crystal & symmetry & case & functional & remark & result \\
\hline
CrPt5 & Pm & +2.4% uniaxial strain along [010], other dimensions held & PBEsol & - & magnetic moment 0.00 μB per atom \\
ZrLi$_{2}$Cs$_{2}$Se$_{4}$ & C222, orthorhombic & - & DD-RSH-CAM & - & calculated band gap 4.38 eV \\
SnCuNi$_{2}$ & Ama2, orthorhombic & at 4 GPa & MS0 & - & density of states within about 0.2 eV of the Fermi energy 0.560 states/eV per atom \\
PbCaSn2O6 & P4/mmm & - & PBEsol & doubtful & orientationally averaged effective hole mass (harmonic average) 1.416 m₀ \\
Au$_{2}$Ru$_{3}$Sc$_{6}$ & Immm, orthorhombic & - & PBEsol & - & ΔE$_{f}$ -0.58 eV atom⁻¹ \\
Cd4Hg2SeSTe4 & C222 & - & r2SCAN & - & calculated direct band gap 0.360 eV \\
Ge2SeTe & Pmn21 & - & LDA & - & mean atomic volume 23.4 Å^3/atom \\
Y2InAlN4 & C2/m & - & r2SCAN & - & ΔE$_{f}$ -1.21 eV atom⁻¹ \\